Simulation summary

## amorphous InGaZnO₄, O atom (bonded to 1 In, 1 Ga and 1 Zn; 3.21 Å from the defect) at an O vacancy holding one H (charge +1; as H on metal; the missing O was bonded to 2 Ga and 1 Zn; nearest metals Ga at 1.8 Å, Zn at 2.0 Å, Ga at 2.8 Å, Zn at 3.2 Å and In at 3.3 Å)
HSE06 on r²SCAN geometries results
remark: such values missed their lab check; a learned potential made the glass
¹⁷O quadrupole coupling constant (C_Q): 3.93 MHz